crystal  space group  case  theory  volume [Å³/atom]
RbK2LaBr6  R3  -1% biaxial strain in the (0001) plane  WC  39.9